Simulation summary

Within binary-encounter-Bethe (BEB) theory on G0W0 levels//ωB97X-D3(BJ), gaseous Co(tmeda) (name: (tetramethylethylenediamine)cobalt) (remark: not checked against measurements; a ground state's spin is unsure) is found to have a total cross section for ionization by electron impact at 8 eV of 2.88 Å², a total cross section for ionization by electron impact at 10 eV of 4.38 Å², a total cross section for ionization by electron impact at 12 eV of 5.85 Å², a total cross section for ionization by electron impact at 15 eV of 8.35 Å², a total cross section for ionization by electron impact at 20 eV of 13.8 Å² and a total cross section for ionization by electron impact at 30 eV of 21.9 Å².
gaseous Ti(OiPr)3 (name: triisopropoxotitanium) was studied in binary-encounter-Bethe (BEB) theory on G0W0 levels//ωB97X-D3(BJ) (remark: not checked against measurements), where its total cross section for ionization by electron impact at 8 eV equals 0.0784 Å², its total cross section for ionization by electron impact at 10 eV equals 0.262 Å², its total cross section for ionization by electron impact at 12 eV equals 1.34 Å², its total cross section for ionization by electron impact at 15 eV equals 4.61 Å², its total cross section for ionization by electron impact at 20 eV equals 12.5 Å² and its total cross section for ionization by electron impact at 30 eV equals 23.9 Å².
gaseous Co(NH2) (name: amidocobalt) was studied in binary-encounter-Bethe (BEB) theory on G0W0 levels//ωB97X-D3(BJ) (remark: not checked against measurements; spin-contaminated), where its total cross section for ionization by electron impact at 8 eV equals 0.0561 Å², its total cross section for ionization by electron impact at 10 eV equals 0.464 Å², its total cross section for ionization by electron impact at 12 eV equals 1.06 Å², its total cross section for ionization by electron impact at 15 eV equals 2.02 Å², its total cross section for ionization by electron impact at 20 eV equals 3.49 Å² and its total cross section for ionization by electron impact at 30 eV equals 5.41 Å².
Within binary-encounter-Bethe (BEB) theory on G0W0 levels//ωB97X-D3(BJ), gaseous AlMe(NHtBu) (name: (tert-butylamido)(methyl)aluminium) (remark: not checked against measurements) is found to have a total cross section for ionization by electron impact at 8 eV of 0.131 Å², a total cross section for ionization by electron impact at 10 eV of 0.711 Å², a total cross section for ionization by electron impact at 12 eV of 1.53 Å², a total cross section for ionization by electron impact at 15 eV of 3.83 Å², a total cross section for ionization by electron impact at 20 eV of 8.75 Å² and a total cross section for ionization by electron impact at 30 eV of 15.5 Å².
Within binary-encounter-Bethe (BEB) theory on G0W0 levels//ωB97X-D3(BJ), gaseous Ru(CO)(NH3) (name: ammine(carbonyl)ruthenium) (remark: not checked against measurements) is found to have a total cross section for ionization by electron impact at 8 eV of 0.620 Å², a total cross section for ionization by electron impact at 10 eV of 2.12 Å², a total cross section for ionization by electron impact at 12 eV of 3.44 Å², a total cross section for ionization by electron impact at 15 eV of 5.30 Å², a total cross section for ionization by electron impact at 20 eV of 8.20 Å² and a total cross section for ionization by electron impact at 30 eV of 12.0 Å².
Within binary-encounter-Bethe (BEB) theory on G0W0 levels//ωB97X-D3(BJ), gaseous Si(OMe)2(OtBu) (name: (tert-butoxo)dimethoxosilicon) (remark: not checked against measurements) is found to have a total cross section for ionization by electron impact at 8 eV of 0.0290 Å², a total cross section for ionization by electron impact at 10 eV of 0.261 Å², a total cross section for ionization by electron impact at 12 eV of 0.787 Å², a total cross section for ionization by electron impact at 15 eV of 2.97 Å², a total cross section for ionization by electron impact at 20 eV of 8.47 Å² and a total cross section for ionization by electron impact at 30 eV of 16.8 Å².
gaseous Ni(CO)3(PH3) (name: tricarbonyl(phosphine)nickel) was studied in binary-encounter-Bethe (BEB) theory on G0W0 levels//ωB97X-D3(BJ) (remark: not checked against measurements), where its total cross section for ionization by electron impact at 8 eV equals 0.00113 Å², its total cross section for ionization by electron impact at 10 eV equals 0.476 Å², its total cross section for ionization by electron impact at 12 eV equals 1.05 Å², its total cross section for ionization by electron impact at 15 eV equals 2.04 Å², its total cross section for ionization by electron impact at 20 eV equals 5.17 Å² and its total cross section for ionization by electron impact at 30 eV equals 10.5 Å².
Within binary-encounter-Bethe (BEB) theory on G0W0 levels//ωB97X-D3(BJ), gaseous Si(OH)(OEt)2 (name: diethoxo(hydroxo)silicon) (remark: not checked against measurements) is found to have a total cross section for ionization by electron impact at 8 eV of 0.00626 Å², a total cross section for ionization by electron impact at 10 eV of 0.225 Å², a total cross section for ionization by electron impact at 12 eV of 0.613 Å², a total cross section for ionization by electron impact at 15 eV of 2.27 Å², a total cross section for ionization by electron impact at 20 eV of 6.42 Å² and a total cross section for ionization by electron impact at 30 eV of 12.9 Å².